Computed values

the reaction MoOCl4* + Zn* → MoOCl3* + ZnCl* on Mo(110) / r2SCAN+rVV10//rev-vdW-DF2 (remark: the same calculation in rev-vdW-DF2 missed its lab check; only an estimate, as no saddle converged) / activation energy Ea (reference: reactants adsorbed separately) 0.05 eV
reaction Ru(Me-amd)2(CO)2* + O* → Ru(Me-amd)(CO)2* + CH3NC(CH3)(O)NCH3* on Ru(0001), Me-amd: N,N'-dimethylacetamidinate / rev-vdW-DF2 (remark: this method missed its lab check; only an estimate, as no saddle converged) / activation energy Ea (reference: reactants adsorbed separately) 1.20 eV